[scalar-relativistic r²SCAN] pair of neutral Ga and I atoms in vacuum, lowest electronic state found, spin-unrestricted: expectation value of S² (2.2 Å apart) = 0.00
[scalar-relativistic r²SCAN] an isolated pair of neutral Cr and Br atoms, lowest electronic state found, spin-unrestricted: expectation value of S² (1.2 Å apart) = 8.76, expectation value of S² (1.3 Å apart) = 8.77, expectation value of S² (1.4 Å apart) = 8.77, expectation value of S² (1.5 Å apart) = 8.77, expectation value of S² (1.6 Å apart) = 8.77, expectation value of S² (1.8 Å apart) = 8.78
[scalar-relativistic r²SCAN] system of two uncharged Sr atoms in free space, lowest electronic state found, spin-unrestricted: expectation value of S² (0.3 Å apart) = 1.00, expectation value of S² (0.35 Å apart) = 0.00, expectation value of S² (0.4 Å apart) = 0.00, expectation value of S² (0.45 Å apart) = 0.00, expectation value of S² (0.5 Å apart) = 2.00, expectation value of S² (0.6 Å apart) = 0.00
[scalar-relativistic r²SCAN] an isolated pair of neutral Mn and As atoms, lowest electronic state found, spin-unrestricted: expectation value of S² (0.25 Å apart) = 2.01, expectation value of S² (0.3 Å apart) = 2.00, expectation value of S² (0.35 Å apart) = 0.00, expectation value of S² (0.4 Å apart) = 0.00, expectation value of S² (0.45 Å apart) = 0.00, expectation value of S² (0.5 Å apart) = 0.00
[scalar-relativistic r²SCAN] an isolated pair of neutral Ga and Nb atoms, lowest electronic state found, spin-unrestricted: expectation value of S² (2.2 Å apart) = 12.01, expectation value of S² (2.4 Å apart) = 12.01
[scalar-relativistic r²SCAN] pair of neutral F and W atoms in vacuum, lowest electronic state found, spin-unrestricted: expectation value of S² (0.2 Å apart) = 0.76, expectation value of S² (0.25 Å apart) = 0.76, expectation value of S² (0.3 Å apart) = 0.77, expectation value of S² (0.35 Å apart) = 0.76, expectation value of S² (0.4 Å apart) = 0.76, expectation value of S² (0.45 Å apart) = 0.76
[scalar-relativistic r²SCAN] system of two uncharged Os atoms in free space, lowest electronic state found, spin-unrestricted: expectation value of S² (1 Å apart) = 6.18, expectation value of S² (1.1 Å apart) = 6.01, expectation value of S² (1.2 Å apart) = 6.01, expectation value of S² (1.3 Å apart) = 2.01, expectation value of S² (1.4 Å apart) = 2.01, expectation value of S² (1.5 Å apart) = 2.01
[scalar-relativistic r²SCAN] pair of neutral I and Bi atoms in vacuum, lowest electronic state found, spin-unrestricted: expectation value of S² (2.6 Å apart) = 2.01
[scalar-relativistic r²SCAN] pair of neutral C and Br atoms in vacuum, lowest electronic state found, spin-unrestricted: expectation value of S² (0.125 Å apart) = 3.75, expectation value of S² (0.15 Å apart) = 3.75, expectation value of S² (0.2 Å apart) = 3.76, expectation value of S² (0.25 Å apart) = 3.76, expectation value of S² (0.3 Å apart) = 3.76, expectation value of S² (0.35 Å apart) = 3.75
[scalar-relativistic r²SCAN] pair of neutral He and As atoms in vacuum, lowest electronic state found, spin-unrestricted: expectation value of S² (0.3 Å apart) = 0.76, expectation value of S² (0.35 Å apart) = 0.76, expectation value of S² (0.4 Å apart) = 0.76, expectation value of S² (0.45 Å apart) = 0.76, expectation value of S² (0.5 Å apart) = 0.76, expectation value of S² (0.6 Å apart) = 0.76
[scalar-relativistic r²SCAN] an isolated pair of neutral Sc and Rh atoms, lowest electronic state found, spin-unrestricted: expectation value of S² (0.6 Å apart) = 2.01, expectation value of S² (0.7 Å apart) = 0.00, expectation value of S² (0.8 Å apart) = 0.00, expectation value of S² (0.9 Å apart) = 0.00, expectation value of S² (1 Å apart) = 0.00, expectation value of S² (1.1 Å apart) = 0.00
[scalar-relativistic r²SCAN] an isolated pair of neutral K and Se atoms, lowest electronic state found, spin-unrestricted: expectation value of S² (0.5 Å apart) = 3.76, expectation value of S² (0.6 Å apart) = 3.76, expectation value of S² (0.7 Å apart) = 3.76, expectation value of S² (0.8 Å apart) = 0.75, expectation value of S² (0.9 Å apart) = 0.75, expectation value of S² (1 Å apart) = 0.75
[scalar-relativistic r²SCAN] pair of neutral Na and Mn atoms in vacuum, lowest electronic state found, spin-unrestricted: expectation value of S² (1.6 Å apart) = 6.28, expectation value of S² (1.8 Å apart) = 6.34, expectation value of S² (2 Å apart) = 6.40, expectation value of S² (2.2 Å apart) = 6.48, expectation value of S² (2.4 Å apart) = 6.55, expectation value of S² (2.6 Å apart) = 12.02
[scalar-relativistic r²SCAN] pair of neutral Br and Pt atoms in vacuum, lowest electronic state found, spin-unrestricted: expectation value of S² (0.8 Å apart) = 0.75, expectation value of S² (0.9 Å apart) = 0.75, expectation value of S² (1 Å apart) = 0.75, expectation value of S² (1.1 Å apart) = 0.75, expectation value of S² (1.2 Å apart) = 0.75, expectation value of S² (1.3 Å apart) = 0.76
[scalar-relativistic r²SCAN] pair of neutral Mg and Kr atoms in vacuum, lowest electronic state found, spin-unrestricted: expectation value of S² (0.5 Å apart) = 1.00, expectation value of S² (0.6 Å apart) = 1.00, expectation value of S² (0.7 Å apart) = 2.00, expectation value of S² (0.8 Å apart) = 0.00, expectation value of S² (0.9 Å apart) = 0.00, expectation value of S² (1 Å apart) = 0.00
[scalar-relativistic r²SCAN] pair of neutral Sc and Ni atoms in vacuum, lowest electronic state found, spin-unrestricted: expectation value of S² (1.8 Å apart) = 0.77
[scalar-relativistic r²SCAN] pair of neutral K and Ni atoms in vacuum, lowest electronic state found, spin-unrestricted: expectation value of S² (1.1 Å apart) = 0.75, expectation value of S² (1.2 Å apart) = 0.75, expectation value of S² (1.3 Å apart) = 0.75, expectation value of S² (1.4 Å apart) = 0.75, expectation value of S² (1.5 Å apart) = 0.76, expectation value of S² (1.6 Å apart) = 0.76
[scalar-relativistic r²SCAN] pair of neutral Cr and Au atoms in vacuum, lowest electronic state found, spin-unrestricted: expectation value of S² (1.3 Å apart) = 3.76, expectation value of S² (1.4 Å apart) = 8.77, expectation value of S² (1.5 Å apart) = 8.77, expectation value of S² (1.6 Å apart) = 8.78, expectation value of S² (1.8 Å apart) = 8.78, expectation value of S² (2 Å apart) = 8.79
[scalar-relativistic r²SCAN] pair of neutral Ti and Pt atoms in vacuum, lowest electronic state found, spin-unrestricted: expectation value of S² (0.7 Å apart) = 2.02, expectation value of S² (0.8 Å apart) = 2.02, expectation value of S² (0.9 Å apart) = 2.02, expectation value of S² (1 Å apart) = 2.02, expectation value of S² (1.1 Å apart) = 2.02, expectation value of S² (1.2 Å apart) = 2.02
[scalar-relativistic r²SCAN] pair of neutral Na and Zn atoms in vacuum, lowest electronic state found, spin-unrestricted: expectation value of S² (0.15 Å apart) = 0.76, expectation value of S² (0.2 Å apart) = 0.76, expectation value of S² (0.25 Å apart) = 3.76, expectation value of S² (0.3 Å apart) = 0.75, expectation value of S² (0.35 Å apart) = 0.75, expectation value of S² (0.4 Å apart) = 0.75
[scalar-relativistic r²SCAN] pair of neutral Na and Kr atoms in vacuum, lowest electronic state found, spin-unrestricted: expectation value of S² (1.1 Å apart) = 0.75, expectation value of S² (1.2 Å apart) = 0.75, expectation value of S² (1.3 Å apart) = 0.75, expectation value of S² (1.4 Å apart) = 0.75, expectation value of S² (1.5 Å apart) = 0.75, expectation value of S² (1.6 Å apart) = 0.75
[scalar-relativistic r²SCAN] an isolated pair of neutral Co and Bi atoms, lowest electronic state found, spin-unrestricted: expectation value of S² (0.8 Å apart) = 2.01, expectation value of S² (0.9 Å apart) = 2.01, expectation value of S² (1 Å apart) = 2.01, expectation value of S² (1.1 Å apart) = 2.04, expectation value of S² (1.2 Å apart) = 2.07, expectation value of S² (1.3 Å apart) = 2.10
[scalar-relativistic r²SCAN] an isolated pair of neutral Na and Rb atoms, lowest electronic state found, spin-unrestricted: expectation value of S² (1.1 Å apart) = 0.00, expectation value of S² (1.2 Å apart) = 0.00, expectation value of S² (1.3 Å apart) = 0.00, expectation value of S² (1.4 Å apart) = 0.00, expectation value of S² (1.5 Å apart) = 0.00, expectation value of S² (1.6 Å apart) = 0.00
[scalar-relativistic r²SCAN] pair of neutral Pb and Bi atoms in vacuum, lowest electronic state found, spin-unrestricted: expectation value of S² (1 Å apart) = 0.76, expectation value of S² (1.1 Å apart) = 0.75, expectation value of S² (1.2 Å apart) = 0.75, expectation value of S² (1.3 Å apart) = 0.75, expectation value of S² (1.4 Å apart) = 0.75, expectation value of S² (1.5 Å apart) = 0.75